DFT results

Within HSE06@PBE, Ca2PI (space group R-3m) is found to have a calculated E_g^dir of 2.775 eV.
Within PBEsol, ZrRuIrSi2 (space group I-4m2) (on the lattice of ZrRuCoSi2) is found to have a ρλ along the c-axis of 7.877 10⁻¹⁶ Ω m².
Within r2SCAN+rVV10+SOC, Sr3PbO4 (space group Amm2) (+3% biaxial strain in the (100) plane) is found to have an atomic volume of 17.9 Å3/atom.
intermetallic Ta4Pt (space group R-3m) was studied in r2SCAN+SOC, where its atomic volume equals 17.3 Å3/atom.
manganese gallium tin silicide (Mn6Ga2SnSi3) (space group Cmmm) was studied in HSE06 (remark: doubtful: it relaxed to a cell whose proportions differ from the given one's by over 8%), where its atomic volume equals 16.3 Å3/atom.
intermetallic HfCoNiIn (space group I-4m2) was studied in BEEF-vdW (remark: doubtful), where its atomic volume equals 15.6 Å3/atom.
Within rVV10, Be2Pb4S3Se3 (space group C2/m) (remark: doubtful: it includes the strain energy of another functional's geometry) is found to have a ΔH_f of -0.53 eV atom⁻¹.
Within r2SCAN+rVV10, Cr10MnCu (space group C2/m) (remark: doubtful) is found to have an atomic volume of 13.5 Å3/atom.
Within PBEsol, magnesium zinc selenide (Mg3ZnSe4) (space group P-43m) is found to have an electron band mass of 0.16 m0.
palladium magnesium fluoride (PdMgF6) (space group R-3) was studied in DD-RSH-CAM, where its calculated E_g^dir equals 7.807 eV.
Within PET-MAD-S 1.6 (machine-learned potential), Al2In4NSbAs4 (space group Pm) ([100] axis strained uniaxially by +0.5%) is found to have a lowest ω_opt(Γ) (< 0 if imaginary) of 32.98 cm^-1.
Within HSE06, MgHgSe2 (space group Pmn21) is found to have a calculated energy band gap of 1.29 eV.